Calculated properties

α-quartz SiO2 in P3221, F substituting for O next to F substituting for O, charge +1, spin 1/2, about C1 symmetry, nucleus: O with 2 Si at 1.59 to 1.63 Å, 1.59 Å from the atom with the most spin, the lower in isotropic coupling's size of 2 such by HSE06 (remark: this charge is never the stable one) -> net p spin on the atom (in its PAW sphere) 0.035 electrons